{"compound": "rutile O2Sn", "system": "Sc_Sn defect", "method": "HSE06", "d_min(Sc–O), q = +1 [Å]": 1.97, "displacement of Sc from the lattice site in charge state +1 [Å]": 0.30, "d_min(Sc–O), q = 0 [Å]": 2.01, "displacement of Sc from the lattice site in charge state 0 [Å]": 0.15}
{"compound": "α-Ga2O3", "space_group": "R-3c, no. 167", "system": "Sc_Ga defect", "method": "r2SCAN", "d_min(Sc–O), q = 0 [Å]": 2.02, "displacement of Sc from the lattice site in charge state 0 [Å]": 0.03}
{"compound": "Si2ON2", "space_group": "Cmc21", "system": "Sc on Si's site", "method": "DD-RSH-CAM", "d_min(Sc–O), q = +1 [Å]": 1.83, "displacement of Sc from the lattice site in charge state +1 [Å]": 0.40, "d_min(Sc–O), q = 0 [Å]": 1.86, "displacement of Sc from the lattice site in charge state 0 [Å]": 0.42, "d_min(Sc–O), q = -1 [Å]": 1.88, "displacement of Sc from the lattice site in charge state -1 [Å]": 0.22}
{"compound": "monoclinic O2Zr", "space_group": "P2_1/c, no. 14", "system": "Sc_Zr defect", "method": "DD-RSH-CAM", "remark": "this charge state isn't settled", "d_min(Sc–O), q = +3 [Å]": 2.03, "displacement of Sc from the lattice site in charge state +3 [Å]": 0.34, "d_min(Sc–O), q = +2 [Å]": 2.02, "displacement of Sc from the lattice site in charge state +2 [Å]": 0.36, "d_min(Sc–O), q = +1 [Å]": 2.07, "displacement of Sc from the lattice site in charge state +1 [Å]": 0.22}
{"compound": "α-quartz O2Si", "space_group": "P3_221, no. 154", "system": "Sc_Si defect", "method": "r2SCAN", "remark": "this charge state isn't settled", "d_min(Sc–O), q = +2 [Å]": 1.90, "displacement of Sc from the lattice site in charge state +2 [Å]": 1.87, "d_min(Sc–O), q = 0 [Å]": 1.90, "displacement of Sc from the lattice site in charge state 0 [Å]": 0.39, "d_min(Sc–O), q = -1 [Å]": 1.94, "displacement of Sc from the lattice site in charge state -1 [Å]": 0.19}
{"compound": "monoclinic HfO2", "space_group": "P2_1/c, no. 14", "system": "Sc_Hf defect", "method": "r2SCAN", "d_min(Sc–O), q = 0 [Å]": 2.06, "displacement of Sc from the lattice site in charge state 0 [Å]": 0.12}
{"compound": "ceria (CeO2)", "system": "Sc_Ce defect", "method": "DD-RSH-CAM", "d_min(Sc–O), q = +2 [Å]": 2.04, "displacement of Sc from the lattice site in charge state +2 [Å]": 0.42, "d_min(Sc–O), q = +1 [Å]": 2.09, "displacement of Sc from the lattice site in charge state +1 [Å]": 0.37, "d_min(Sc–O), q = -1 [Å]": 2.30, "displacement of Sc from the lattice site in charge state -1 [Å]": 0.02}
{"compound": "HfZrO4", "space_group": "Cmmm", "system": "Sc on Hf's site", "method": "r2SCAN", "d_min(Sc–O), q = 0 [Å]": 2.06, "displacement of Sc from the lattice site in charge state 0 [Å]": 0.11}